## HfMo (space group Cmmm), (010) surface, 7.4 Å film
rev-vdW-DF2 results
E$_{vac}$ − E$_F$: 4.45 eV

## YSc$_2$N$_3$ (space group C2/m, No. 12), (010) surface plane, film thickness 14.8 Å
PBE0 results
computed E$_{gap}$: 1.79 eV